| compound | space group | case | functional | result |
|---|---|---|---|---|
| BiNS2F6 | Cmmm | +1.5% [100]/[010] shear strain | evGW0@r²SCAN | calculated lowest direct band-gap energy E_dir 5.609 eV |
| CuSn3 | Pm-3m | - | r²SCAN | E_form 0.38 eV/atom |
| C18H8S4 | P21/c | - | r²SCAN+D3(BJ) | calculated bandgap 1.94 eV |
| Ba4Ge | I4/m | - | r²SCAN | single-crystal elastic constant C33 39.15 GPa; single-crystal elastic constant C44 6.89 GPa; Poisson's ratio (Hill) 0.315 |